DFT results

Task: estimate the hybrid DFT (HSE06) result for CaC2 (I4/mmm).
Answer: high-frequency dielectric constant ε∞ 3.56, refractive index n 1.89, Δn 0.223, R (below Eg) 0.094 and αel 5.25 Å³ per formula unit
As measured, it has a refractive index of 1.75 (tetragonal, at 589 nm, 298 K) and a size of the birefringence of 0.05 (at 589 nm).

Q: What does r2SCAN and r2SCAN+rVV10 give for Ba2GeTe2S2 (P21/m)?
A: The high-frequency dielectric constant ε∞ is 5.97, the ionic contribution to the dielectric constant is 5.37, the refractive index n is 2.44, the Δn is 0.182, the R (below Eg) is 0.176 and the αel is 33.2 Å³ per formula unit.

Q: What does hybrid DFT (HSE06) give for brownmillerite Ca2MnFeO5?
A: The high-frequency dielectric constant ε∞ is 4.35, the refractive index n is 2.09, the Δn is 0.032, the R (below Eg) is 0.124 and the αel is 13.9 Å³ per formula unit.

Q: What does DFT (r2SCAN) give for silicon dioxide (I-43m)?
A: The high-frequency dielectric constant ε∞ is 1.88, the ionic contribution to the dielectric constant is 1.23, the refractive index n is 1.37, the Δn is 0.000, the R (below Eg) is 0.025 and the αel is 3.06 Å³ per formula unit.
In the lab, SiO2 (quartz, P3121) shows a refractive index of 1.553 (at 589.3 nm, 293 K) and a size of the birefringence of 0.009 (amethyst quartz). In the lab, SiO2 (α-quartz, P3121) shows an electronic permittivity of 2.4.

Q: What does hybrid DFT (HSE06) give for CuC6H8O4·2H2O (P-1)?
A: The high-frequency dielectric constant ε∞ is 2.61, the refractive index n is 1.61, the Δn is 0.168, the R (below Eg) is 0.055 and the αel is 16.4 Å³ per formula unit.

Q: What does hybrid DFT (HSE06) give for vimsite (calcium metaborate dihydrate)?
A: The high-frequency dielectric constant ε∞ is 2.55, the refractive index n is 1.60, the Δn is 0.026, the R (below Eg) is 0.053 and the αel is 8.59 Å³ per formula unit.
In experiments on it, the refractive index is 1.585 (vimsite, at 589 nm, least principal value).

Task: estimate the hybrid DFT (HSE06) result for AgTeO4 (P21/c).
Answer: high-frequency dielectric constant ε∞ 6.10, refractive index n 2.47, Δn 0.403, R (below Eg) 0.180 and αel 10.7 Å³ per formula unit

Task: estimate the hybrid DFT (HSE06) result for the yttrium gallium sulfide YGaS3 (Ama2).
Answer: high-frequency dielectric constant ε∞ 4.79, refractive index n 2.19, Δn 0.283, R (below Eg) 0.139 and αel 16.9 Å³ per formula unit

Q: What does r2SCAN+rVV10 and HSE06 give for copper hydroxide fluoride (P21/c)?
A: The high-frequency dielectric constant ε∞ is 2.75, the ionic contribution to the dielectric constant is 3.26, the refractive index n is 1.66, the Δn is 0.101, the R (below Eg) is 0.061 and the αel is 3.39 Å³ per formula unit.

Q: What does hybrid DFT (HSE06) give for actinium tribromide (P63/m)?
A: The high-frequency dielectric constant ε∞ is 3.72, the refractive index n is 1.93, the Δn is 0.066, the R (below Eg) is 0.101 and the αel is 15.1 Å³ per formula unit.

Task: estimate the r2SCAN+U result for Li2NiO2 (Immm).
Answer: high-frequency dielectric constant ε∞ 4.08, ionic contribution to the dielectric constant 3.84, refractive index n 2.02, Δn 0.304, R (below Eg) 0.114 and αel 5.58 Å³ per formula unit

Task: estimate the r2SCAN+rVV10 and HSE06 result for cesium tetrabromocuprate(II) (Pnma).
Answer: high-frequency dielectric constant ε∞ 3.21, ionic contribution to the dielectric constant 3.51, refractive index n 1.79, Δn 0.102, R (below Eg) 0.081 and αel 25.6 Å³ per formula unit

Task: estimate the DFT (r2SCAN) result for the potassium copper selenide KCuSe (P63/mmc).
Answer: high-frequency dielectric constant ε∞ 6.57, ionic contribution to the dielectric constant 2.98, refractive index n 2.56, Δn 0.896, R (below Eg) 0.192 and αel 11.2 Å³ per formula unit

Q: What does DFT (r2SCAN) give for MgPtO3 (R3c)?
A: The high-frequency dielectric constant ε∞ is 8.14, the ionic contribution to the dielectric constant is 3.27, the refractive index n is 2.85, the Δn is 0.133, the R (below Eg) is 0.231 and the αel is 8.83 Å³ per formula unit.

Q: What does hybrid DFT (HSE06) give for DyAlO3 (Pnma)?
A: The high-frequency dielectric constant ε∞ is 3.74, the refractive index n is 1.93, the Δn is 0.029, the R (below Eg) is 0.101 and the αel is 5.77 Å³ per formula unit.

Q: What does DFT (r2SCAN) give for GaAsO3 (Cm)?
A: The high-frequency dielectric constant ε∞ is 3.83, the ionic contribution to the dielectric constant is 5.31, the refractive index n is 1.96, the Δn is 0.059, the R (below Eg) is 0.105 and the αel is 7.23 Å³ per formula unit.

Task: estimate the r2SCAN+U and HSE06 result for SrTi3(BO3)4 (C2).
Answer: high-frequency dielectric constant ε∞ 3.81, ionic contribution to the dielectric constant 10.3, refractive index n 1.95, Δn 0.089, R (below Eg) 0.104 and αel 24.2 Å³ per formula unit

Q: What does DFT (r2SCAN) give for the rubidium lithium vanadium oxide Rb2LiVO4 (Cmc21)?
A: The high-frequency dielectric constant ε∞ is 2.77, the ionic contribution to the dielectric constant is 4.62, the refractive index n is 1.66, the Δn is 0.026, the R (below Eg) is 0.062 and the αel is 11.9 Å³ per formula unit.

Task: estimate the hybrid DFT (HSE06) result for the nickel cobalt manganese fluoride NiCoMnF6 (P42nm).
Answer: high-frequency dielectric constant ε∞ 2.39, refractive index n 1.55, Δn 0.026, R (below Eg) 0.046 and αel 8.15 Å³ per formula unit

Task: estimate the r2SCAN and r2SCAN+rVV10 result for In4As3P (Pmm2).
Answer: high-frequency dielectric constant ε∞ 12.1, ionic contribution to the dielectric constant 2.88, refractive index n 3.48, Δn 0.019, R (below Eg) 0.306 and αel 41.2 Å³ per formula unit

Q: What does r2SCAN+U and HSE06 give for the tin molybdenum fluoride SnMoF6 (C2/m) (remark: has imaginary modes)?
A: The high-frequency dielectric constant ε∞ is 2.58, the ionic contribution to the dielectric constant is 14.7, the refractive index n is 1.60, the Δn is 0.017, the R (below Eg) is 0.054 and the αel is 12.3 Å³ per formula unit.

Task: estimate the hybrid DFT (HSE06) result for AgIn2SbO6 (R3).
Answer: high-frequency dielectric constant ε∞ 4.15, refractive index n 2.04, Δn 0.053, R (below Eg) 0.117 and αel 16.0 Å³ per formula unit

Task: estimate the hybrid DFT (HSE06) result for the lithium lanthanum gold oxide LiLa4AuO8 (Cmmm).
Answer: high-frequency dielectric constant ε∞ 4.22, refractive index n 2.05, Δn 0.123, R (below Eg) 0.119 and αel 25.5 Å³ per formula unit

Task: estimate the DFT (r2SCAN) result for Rb2UO2Cl4·2H2O (P-1).
Answer: high-frequency dielectric constant ε∞ 2.58, ionic contribution to the dielectric constant 3.00, refractive index n 1.60, Δn 0.096, R (below Eg) 0.054 and αel 24.6 Å³ per formula unit

Task: estimate the hybrid DFT (HSE06) result for PbC4NH5S2 (P-1).
Answer: high-frequency dielectric constant ε∞ 4.35, refractive index n 2.09, Δn 0.446, R (below Eg) 0.124 and αel 21.5 Å³ per formula unit

Task: estimate the r2SCAN and r2SCAN+rVV10 result for Ag2InGaTe2Se2 (C2).
Answer: high-frequency dielectric constant ε∞ 8.92, ionic contribution to the dielectric constant 2.73, refractive index n 2.99, Δn 0.021, R (below Eg) 0.248 and αel 39.9 Å³ per formula unit

Task: estimate the DFT (r2SCAN) result for NaI3O8 (P-4).
Answer: high-frequency dielectric constant ε∞ 3.75, ionic contribution to the dielectric constant 10.4, refractive index n 1.94, Δn 0.172, R (below Eg) 0.102 and αel 21.9 Å³ per formula unit

Q: What does r2SCAN and r2SCAN+rVV10 give for Ba2InGaS5 (Cmc21)?
A: The high-frequency dielectric constant ε∞ is 5.45, the ionic contribution to the dielectric constant is 8.47, the refractive index n is 2.33, the Δn is 0.113, the R (below Eg) is 0.160 and the αel is 32.4 Å³ per formula unit.

Task: estimate the hybrid DFT (HSE06) result for CuZrNS (R-3m).
Answer: high-frequency dielectric constant ε∞ 8.45, refractive index n 2.91, Δn 0.139, R (below Eg) 0.238 and αel 9.70 Å³ per formula unit

Task: estimate the hybrid DFT (HSE06) result for ferroelectric RDP.
Answer: high-frequency dielectric constant ε∞ 2.20, refractive index n 1.48, Δn 0.032, R (below Eg) 0.038 and αel 7.24 Å³ per formula unit
Experiment gives RbH2PO4 (I-42d) a refractive index of 1.5284 (at 347.2 nm, in the basal plane, 298 K).

Q: What does hybrid DFT (HSE06) give for the zinc tin selenide Zn2SnSe4 (I-4)?
A: The high-frequency dielectric constant ε∞ is 6.81, the refractive index n is 2.61, the Δn is 0.006, the R (below Eg) is 0.199 and the αel is 27.6 Å³ per formula unit.

Task: estimate the DFT (r2SCAN) result for the lithium tantalum niobium oxide Li4TaNb3O12 (R3).
Answer: high-frequency dielectric constant ε∞ 4.86, ionic contribution to the dielectric constant 31.2, refractive index n 2.20, Δn 0.038, R (below Eg) 0.141 and αel 28.4 Å³ per formula unit